Computed values

crystal  symmetry  case  functional  remark  result  expt.
LaCu3Mo6As2S6  R-3  -  DFT-r2SCAN  -  magnetization M 0.0 μ_B/atom  -
Ge3As2Te6  Cm  -  r2SCAN with spin-orbit coupling  -  overall proportion of CBM spin polarization along one axis from r2SCAN 85 %; r2SCAN VBM valley splitting 71 meV  -
BaCu2GeO4  I4_1/acd  (102) face  r2SCAN+U  -  E_vac − E_VBM 5.3 eV  -
Pt16Sn16S15  R3  -  Boltzmann equation in r2SCAN  -  ratio of coherence conductivity κ_c to total lattice thermal conductivity κ_L at 300 K (BTE with the r2SCAN functional) 2.68 %; lattice thermal conductivity anisotropy ratio κ_max/κ_min at 300 K (BTE, r2SCAN) 1.27; lowest directional κ_L at 300 K (r2SCAN, phonon BTE) 5.02 W/m·K; mode-averaged phonon linewidth normalized by frequency at 300 K with the r2SCAN meta-GGA 0.5 %; average lattice thermal conductivity at 300 K (r2SCAN) 5.47 W/m·K  -
Gd2CdO4  Fd-3m  -  DFT-r2SCAN  -  magnetization M 0.0 μ_B/atom  -
Mg3V2O8  R-3m  -  DFT-HSE06  -  computed minimum direct band gap 5.00 eV  Mg3V2O8 (Cmce): optical gap 3.85 eV (fundamental absorption boundary, optical absorption)
HfTaTe  P4/nmm  -  r2SCAN+rVV10  -  density 11.78 g/cm³; formation energy ΔE_cp relative to the most competing phases 26 meV/atom; cohesive energy (E_coh) 6.36 eV/atom; N(E_F) 0.57 per eV per atom  -
NaMgN  R3m  (10-17) face  r2SCAN+rVV10  may be polar  γ_surf 1.0 J/m2  -
fcc Ag  -  (100) face  DFT-r2SCAN  -  workfunction 4.2 eV  work function 4.64 eV (fcc, single crystal, (100) face)
HfTa3Ir4Sn4  P-43m  (100) surface  DFT-r2SCAN  -  γ_surf 2.1 J/m2  -
Be2Si9S20  I-42m  (100) face  DFT-r2SCAN  -  γ_surf 0.1 J/m2  -
ordered GeSe0.5S0.5  Pmc2_1  -  r2SCAN+rVV10  -  compression modulus 30 GPa  -